Simulation summary

crystal	system	theory	remark	ω_harm (intensity-weighted mean) [cm^-1]
OH-terminated α-cristobalite SiO2(101) with 4.9 single Si-OH groups per nm²	band of the O-H stretch of weakly hydrogen-bonded OH bonded to Si (the lower in wavenumber of 2 such; 2 modes per cell) at the reacting site before the step O-SiMe3* + Sn(NMe2)4 → O-Sn(NMe2)3* + SiMe3(NMe2) (earlier: SiMe3(NMe2) binds at O-H and loses NMe2 as HNMe2), 1.6 nm² surface cell	DFT (PBEsol)	such values missed their lab check in r2SCAN+rVV10	3497